DFT results

With DSH, we obtain for TaLaBa2S6 (R-3) a theoretical minimum direct band gap of 2.308 eV. Calculations on ordered Y2Hf0.5Zr0.5Zn3 (C2/m) with MACE-MPA-0 (machine-learned potential) yield a Hill-averaged shear modulus GH of 26.49 GPa, an aggregate Young's modulus Y (VRH) of 70.16 GPa, a maximum zone-centre phonon frequency ω_max of the modelled cell of 157.1 cm^-1, a mixing enthalpy with respect to P-3m1 Y2ZrZn3 and P-3m1 Y2HfZn3 of -0.328 meV per atom, a Poisson's ratio (Voigt–Reuss–Hill average) of 0.324 and a longitudinal sound velocity vl (polycrystalline) of 3.902 km/s. With r2SCAN meta-GGA, we obtain for AlScIn2As4 (R3m) (with the lattice vectors of In2GaAlAs4) a theoretical minimum direct band gap of 1.538 eV. With DFT (PBEsol), we obtain for Cu2CdSiSe4 (Pmn21) (remark: without LO-TO splitting) an ω_max(Γ) of 406 cm^-1. Calculations on ZnO (P63mc) (-1% biaxial strain in the (11-20) plane) with r²SCAN+D4 yield a ΔE vs. the undeformed cell of 1.333 meV per atom and an average in-plane stress (σxx + σyy)/2 (tensile > 0) of -1.797 GPa. Calculations on Cu3WMg2 (P4/mmm) with DFT (PBEsol) yield a wavenumber of the lowest-lying optical phonon at the Brillouin zone centre (negative if imaginary) of 89.79 cm^-1. With r²SCAN+SOC, we obtain for LaSeS (Cm) a volume of 28.3 Å^3/atom. Calculations on Mo3ZrTi4C4 (R3m) with PET-MAD-S 1.6 (machine-learned potential) yield a wavenumber of the lowest-lying optical phonon at the Brillouin zone centre (negative if imaginary) of 158.6 cm^-1. With DFT (PBEsol), we obtain for InAlPBi (P222_1) a volume of 28.2 Å^3/atom. Calculations on Ag2Rh3Sb (P-3m1) (-2.4% isotropic strain within the (0001) plane) with DFT-LDA yield an electronic density of states near the Fermi level (within about 0.2 eV) of 0.857 states/eV per atom. Calculations on B5N2P2As (Cm) with HSE06 hybrid DFT yield a volume of 9.4 Å^3/atom. Calculations on Cd2ScGe (P4/mmm) (on the lattice of Mg2ScGe) with DFT-LDA yield an electronic density of states near the Fermi level (within about 0.2 eV) of 0.338 states/eV per atom. With HSE06 hybrid DFT, we obtain for Tl2LaAcSeS3 (Pm) a D_calc of 6.296 g/cm^3, a mean NN distance of 3.019 Å, an a of 7.592 Å, a lattice constant b of 4.387 Å, a c of 7.943 Å and a lattice parameter β (conventional cell) of 108.7 °. Calculations on KSeO2Br (P2_1/m) with r2SCAN meta-GGA yield a wavenumber of the lowest-lying optical phonon at the Brillouin zone centre (negative if imaginary) of 13.05 cm^-1, a ⟨ε∞⟩ of 4.197 and a directionally averaged long-wavelength refractive index of 2.049. With HSE06 hybrid DFT, we obtain for ordered Na0.5Li0.5SnCl3 (R3) a B0 of 8 GPa. Calculations on Mn3FeB4 (Pm) with PBEsol+SOC yield a magnetization M of 0.90 Bohr magnetons per atom.